Calculated properties

| Crystal | System | Method | Remark | ⁶⁷Zn quadrupole coupling constant (C_Q) [MHz] |
|---|---|---|---|---|
| low-density amorphous InGaZnO4 (4.75 g/cm³) | Zn atom (bonded to 4 O; 3.63 Å from the defect) at interstitial H (charge -1; as a hydroxyl; nearest metals Zn at 2.5 Å, Zn at 2.5 Å, Zn at 3.2 Å, Ga at 3.6 Å and In at 3.6 Å) | HSE06 on r2SCAN geometries | such values missed their lab check; a learned potential made the glass; metals trap two of the electrons, and in HSE06 such forms are almost never as stable as charge +1 | -15.9 |